DFT results

Mg4Pd2GaAl (P-6m2), (11-20) surface, 4.4 Å film
functional: DFT-PBEsol
remark: doubtful
electronic density of states near the Fermi level (within about 0.2 eV): 0.723 states/eV per atom

MgLa2Ga2, (100) film, about 8 Å thick (on the ordered crystal's own axes), with Al for the outermost Ga
functional: DFT-r2SCAN
electronic density of states near the Fermi level (within about 0.2 eV): 1.202 states/eV per atom

Pd4NiIn5 (P4/mmm), (110) surface, 9.0 Å film
functional: DFT-r2SCAN
electronic density of states near the Fermi level (within about 0.2 eV): 0.383 states/eV per atom

(100)-oriented Mn5ZnGa2 surface (I4/mmm, #139), 9.4 Å film
functional: DFT-r2SCAN
electronic density of states near the Fermi level (within about 0.2 eV): 0.627 states/eV per atom
spin polarisation near the Fermi level: -47.42 %
largest single-site spin moment (m_max): 4.101 Bohr magnetons

InAl5 (P4/mmm, #123)
functional: DFT-PBEsol
electronic density of states near the Fermi level (within about 0.2 eV): 0.441 states/eV per atom

(100)-oriented SrAg5Se4 surface (Immm, #71), 6.3 Å film
functional: DFT-r2SCAN
electronic density of states near the Fermi level (within about 0.2 eV): 0.227 states/eV per atom

lead(IV) oxide (PbO2), slab model of the (010) surface, about 15 Å thick, with Se for the outermost O
functional: DFT-HSE06
electronic density of states near the Fermi level (within about 0.2 eV): 0.090 states/eV per atom

(10-10)-oriented ZrCu2Ga surface (P6_3/mmc, #194), 3.6 Å film
functional: SG4
electronic density of states near the Fermi level (within about 0.2 eV): 0.911 states/eV per atom

(100)-oriented SrRhGa surface (P4/nmm, #129), 17.4 Å film
functional: DFT-PBEsol
electronic density of states near the Fermi level (within about 0.2 eV): 0.528 states/eV per atom

(001)-oriented Ta10Nb surface (C2/m, #12), 21.3 Å film
functional: r2SCAN+SOC
electronic density of states near the Fermi level (within about 0.2 eV): 1.213 states/eV per atom

NbW2 (P-3m1, #164)
functional: r2SCAN+SOC
electronic density of states near the Fermi level (within about 0.2 eV): 0.414 states/eV per atom
average electron speed at the Fermi level: 7.805 10⁵ m/s

SrPtZn (P-6m2), (11-20) surface, 6.5 Å film
functional: r2SCAN+rVV10
electronic density of states near the Fermi level (within about 0.2 eV): 0.361 states/eV per atom

SrMgPd, (100) film, about 8 Å thick
functional: DFT-PBEsol
electronic density of states near the Fermi level (within about 0.2 eV): 0.413 states/eV per atom

(11-20)-oriented LaYNi4Sn2 surface (P-6m2, #187), 10.9 Å film
functional: vdW-DF2
electronic density of states near the Fermi level (within about 0.2 eV): 0.846 states/eV per atom

BaAgGa3 (I4mm, #107)
functional: DFT-PBEsol
electronic density of states near the Fermi level (within about 0.2 eV): 0.421 states/eV per atom
G_VRH: 27.99 GPa
VRH-averaged elastic modulus E: 72.16 GPa
C11: 91.28 GPa
C12: 25.80 GPa
C13: 49.14 GPa

PtAuAg2 (C2/m, #12)
functional: DFT-r2SCAN
electronic density of states near the Fermi level (within about 0.2 eV): 0.358 states/eV per atom
average electron speed at the Fermi level: 8.480 10⁵ m/s